Simulation summary

Q: What does DFT-PBEsol give for a substitutional beryllium impurity at the germanium site in phenacite-type Ge₃N₄ (1/18 substitution) (remark: doubtful: the moment doesn't fit the electron count, so bands are partly filled on this k-mesh)?
A: The calculated largest gap near EF is 1.950 eV and the calculated energy gap between occupied and unoccupied states is 0.000 eV.

Task: estimate the DFT-r2SCAN result for Pt substituting for Au in AuNiSb (space group F-43m) (1 in 8).
Answer: substitutional energy -0.32 eV

Q: What does DFT (LDA) give for CrMoV₂(110) surface (space group Fm-3m) (12.6 Å thin film)?
A: The work function Φ is 4.92 eV.

Task: estimate the SOGGA11 result for Ga₄MgBa (space group P6/mmm).
Answer: formation energy from the elements -0.39 eV atom⁻¹